At the ωB97X-D3(BJ) level, gaseous Zn(iBu)⁺ (singlet, cation of: isobutylzinc) shows a vibrational zero-point energy of 3.297 eV.
At the ωB97X-D3(BJ) level, gaseous TeOF⁺ (singlet, cation of: fluorooxotellurium) shows a vibrational zero-point energy of 0.126 eV.
According to ωB97X-D3(BJ), gaseous Ca(allyl)2 (name: bis(allyl)calcium) has a vibrational zero-point energy of 3.723 eV.
According to ωB97X-D3(BJ), gaseous SnH2(AsH3)⁺ (doublet, cation of: (arsine)dihydridotin) has a vibrational zero-point energy of 1.032 eV, a lowest harmonic vibrational frequency of 78 cm-1 and a maximum harmonic vibrational wavenumber of 2399 cm-1.
At the ωB97X-D3(BJ) level, gaseous Ti(C5Me5)⁺ (triplet, cation of: (pentamethylcyclopentadienyl)titanium) shows a vibrational zero-point energy of 6.071 eV.
At the ωB97X-D3(BJ) level, gaseous SiMe(OSiH3) (name: methyl(siloxo)silicon) shows a vibrational zero-point energy of 1.796 eV.
At the ωB97X-D3(BJ) level, gaseous Y(SMe)3⁺ (doublet, cation of: tris(methanethiolato)yttrium) shows a vibrational zero-point energy of 3.186 eV.
According to ωB97X-D3(BJ), gaseous Ni(CO)3(CNMe) (name: tricarbonyl(methyl isocyanide)nickel) has a vibrational zero-point energy of 1.952 eV.
At the ωB97X-D3(BJ) level, gaseous IrCl(PF3)2⁻ (doublet, anion of: chlorobis(trifluorophosphine)iridium) shows a vibrational zero-point energy of 0.590 eV.
According to ωB97X-D3(BJ), gaseous Ge(NH2)3 (name: triamidogermanium) has a vibrational zero-point energy of 2.110 eV.
At the ωB97X-D3(BJ) level, gaseous Al(EtCp)Me⁻ (singlet, rearranged, anion of: (ethylcyclopentadienyl)(methyl)aluminium) shows a vibrational zero-point energy of 4.719 eV.
According to ωB97X-D3(BJ), gaseous Ni(PH3) (name: (phosphine)nickel) has a vibrational zero-point energy of 0.744 eV, a lowest harmonic vibrational frequency of 446 cm-1 and a maximum harmonic vibrational wavenumber of 2448 cm-1.
According to ωB97X-D3(BJ), gaseous AcOMe (name: methyl acetate) has a vibrational zero-point energy of 2.462 eV.
According to ωB97X-D3(BJ), gaseous AsCl2(NEtMe) (name: dichloro(ethylmethylamino)arsine) has a vibrational zero-point energy of 3.119 eV.
According to ωB97X-D3(BJ), gaseous GaH3(NH3)⁻ (doublet, in loosely held pieces, anion of: amminetrihydridogallium) (remark: the ion is at best metastable) has a vibrational zero-point energy of 1.446 eV, a lowest harmonic vibrational frequency of 76 cm-1 and a maximum harmonic vibrational wavenumber of 3591 cm-1.
At the ωB97X-D3(BJ) level, gaseous GeF3(NH2)⁺ (doublet, cation of: aminotrifluorogermane) shows a vibrational zero-point energy of 0.867 eV, a lowest harmonic vibrational frequency of 26 cm-1 and a maximum harmonic vibrational wavenumber of 3512 cm-1.
According to ωB97X-D3(BJ), gaseous GeF(dmamp) (name: (1-dimethylamino-2-methyl-2-propoxo)fluorogermanium) has a vibrational zero-point energy of 5.578 eV.
According to ωB97X-D3(BJ), gaseous Ta(NEtMe)3 (name: tris(ethylmethylamido)tantalum) has a vibrational zero-point energy of 9.055 eV.
At the ωB97X-D3(BJ) level, gaseous As(OH)3 (name: trihydroxyarsine) shows a vibrational zero-point energy of 1.131 eV, a lowest harmonic vibrational frequency of 134 cm-1 and a maximum harmonic vibrational wavenumber of 3883 cm-1.
At the ωB97X-D3(BJ) level, gaseous ZrBr3⁻ (triplet, anion of: zirconium tribromide) (remark: a ground state's spin is unsure) shows a vibrational zero-point energy of 0.049 eV.
At the ωB97X-D3(BJ) level, gaseous RuEt⁺ (triplet, rearranged, cation of: ethylruthenium) shows a vibrational zero-point energy of 1.719 eV, a lowest harmonic vibrational frequency of 344 cm-1 and a maximum harmonic vibrational wavenumber of 3217 cm-1.
At the ωB97X-D3(BJ) level, gaseous SnCl3(NHtBu)⁺ (doublet, cation of: (tert-butylamido)trichlorotin) (remark: the ion is at best metastable) shows a vibrational zero-point energy of 3.856 eV.
According to ωB97X-D3(BJ), gaseous As(vinyl)⁻ (doublet, anion of: vinylarsenic) has a vibrational zero-point energy of 1.098 eV, a lowest harmonic vibrational frequency of 291 cm-1 and a maximum harmonic vibrational wavenumber of 3184 cm-1.
According to ωB97X-D3(BJ), gaseous CrCl4⁺ (doublet, cation of: chromium tetrachloride) has a vibrational zero-point energy of 0.182 eV, a lowest harmonic vibrational frequency of 115 cm-1 and a maximum harmonic vibrational wavenumber of 598 cm-1.
According to ωB97X-D3(BJ), gaseous MoF6⁺ (doublet, cation of: molybdenum hexafluoride) has a vibrational zero-point energy of 0.383 eV, a lowest harmonic vibrational frequency of 86 cm-1 and a maximum harmonic vibrational wavenumber of 871 cm-1.
According to ωB97X-D3(BJ), gaseous TeMe⁻ (singlet, anion of: methyltellurium) has a vibrational zero-point energy of 0.972 eV, a lowest harmonic vibrational frequency of 538 cm-1 and a maximum harmonic vibrational wavenumber of 3134 cm-1.
According to ωB97X-D3(BJ), gaseous HfHCl⁺ (doublet, cation of: chlorohydridohafnium) has a vibrational zero-point energy of 0.175 eV.
According to ωB97X-D3(BJ), gaseous Zn(nBu)⁺ (singlet, cation of: butylzinc) has a vibrational zero-point energy of 3.321 eV.
At the ωB97X-D3(BJ) level, gaseous Ir(OMe)2 (name: dimethoxoiridium) (remark: a ground state's spin is unsure) shows a vibrational zero-point energy of 2.278 eV.
According to ωB97X-D3(BJ), gaseous Ge(dmamp)2 (name: bis(1-dimethylamino-2-methyl-2-propoxo)germanium) has a vibrational zero-point energy of 10.995 eV.
At the ωB97X-D3(BJ) level, gaseous SiCl2(NMe2)2⁻ (doublet, anion of: dichlorobis(dimethylamino)silane) (remark: the ion is at best metastable) shows a vibrational zero-point energy of 4.580 eV.
According to ωB97X-D3(BJ), gaseous WHCl⁻ (sextet, anion of: chlorohydridotungsten) has a vibrational zero-point energy of 0.141 eV.